Computed values

Within LAK on r2SCAN geometries, an In atom (bonded to 6 O; 2.97 Å from the defect) at an O vacancy (charge +2; the missing O was bonded to 4 In; nearest metals In at 2.0 Å, In at 2.5 Å, In at 2.9 Å, In at 3.0 Å and Zn at 3.2 Å) in non-crystalline In-Zn oxide of metal composition In:Zn = 5:1 (remark: such values missed their lab check, which had only other elements; a learned potential made the glass; includes a lasting rearrangement of the glass) is found to have a C_Q (e²qQ/h) of ¹¹⁵In of -282 MHz. An In atom (bonded to 5 O; 3.88 Å from the defect) at an O vacancy holding one H (charge +1; as H on metal; the missing O was bonded to 2 In and 2 Zn; nearest metals Zn at 1.9 Å, In at 2.1 Å, Zn at 2.6 Å, In at 3.0 Å and In at 3.6 Å) in amorphous In-Zn oxide (In:Zn = 1:1) was studied in r²SCAN (remark: such values missed their lab check, which had only other elements; a learned potential made the glass), where its C_Q (e²qQ/h) of ¹¹⁵In equals -102 MHz and its asymmetry ηQ of the quadrupole coupling tensor equals 0.85. An In atom (bonded to 6 O at 2.17 to 2.45 Å) in amorphous In-Ga oxide (In:Ga = 2:1) (defect-free, quenched sample 7) was studied in r²SCAN (remark: such values missed their lab check, which had only other elements; a learned potential made the glass; the sign means little, as η is near 1), where its C_Q (e²qQ/h) of ¹¹⁵In equals 196 MHz and its asymmetry ηQ of the quadrupole coupling tensor equals 0.92. Within LAK on r2SCAN geometries, an In atom (bonded to 6 O; 3.39 Å from the defect) at interstitial H (charge -1; as H on metal; nearest metals Ga at 1.6 Å, Zn at 1.8 Å, Ga at 2.9 Å, Ga at 3.2 Å and In at 3.4 Å) in amorphous In-Ga-Zn oxide (In:Ga:Zn = 3:2:1) (remark: such values missed their lab check, which had only other elements; a learned potential made the glass; usually not the lowest form at this charge) is found to have a C_Q (e²qQ/h) of ¹¹⁵In of 141 MHz. Within r²SCAN, an In atom (bonded to 6 O at 2.07 to 2.46 Å) in non-crystalline In-Zn oxide of metal composition In:Zn = 2:1 (defect-free, quenched sample 6) (remark: such values missed their lab check, which had only other elements; a learned potential made the glass) is found to have a C_Q (e²qQ/h) of ¹¹⁵In of 230 MHz and an asymmetry ηQ of the quadrupole coupling tensor of 0.84.